crystal; case; method; remark; C 1s XPS binding energy referred to the vacuum level of the surface before adsorption and calibrated to a single measured peak [eV]
a-SiO2 (4.1 OH/nm²); "C atom (bonded to 3 H and In; C-In 2.18 Å; one of 2 alike) of intact adsorbed InMe3, coverage = 0.69/nm2"; r2SCAN ΔSCF on r2SCAN+rVV10 geometries; "its lab check passed, but had no case like this; one small patch, and a learned potential made the glass; the surface is metastable, as it has a lower form"; 289.01
a-HfO2 (6.7 OH/nm²); "C atom (bonded to 2 H and 2 C; one of 2 alike) of intact adsorbed butanal, coverage = 0.84/nm2"; r2SCAN ΔSCF on r2SCAN+rVV10 geometries; "its lab check passed, but had no case like this; one small patch, and a learned potential made the glass; a bond of the surface opens"; 289.42